HSE06 on r2SCAN geometries run on a-InGaZnO (In:Ga:Zn = 2:1:1), Zn atom (bonded to 4 O; 2.71 Å from the defect) at interstitial H (charge -1; as a hydroxyl; nearest metals Ga at 2.4 Å, In at 2.5 Å, Ga at 2.7 Å, Zn at 2.7 Å and In at 2.7 Å) (remark: such values missed their lab check; a learned potential made the glass; metals trap two of the electrons, and in HSE06 such forms are almost never as stable as charge +1; includes a lasting rearrangement of the glass) finished: quadrupole coupling C_Q of ⁶⁷Zn = -31.3 MHz